DFT results

Co$_{8}$Ni$_{3}$Cu$_{3}$ intermetallic in P4/mmm, #123 by r²SCAN (remark: the magnetic order is undecided) → magnetic moment per atom 0.0 μ_B/atom
NaPF$_{6}$ in P2$_{1}$/c, #14 by r²SCAN → magnetic moment per atom 0.0 μ_B/atom